When RbK3Na4S4 in I4mm is calculated with AM05, the energy relative to the composition-weighted average of KNaS and RbNaS in their P4/nmm forms is 2.096 meV/atom.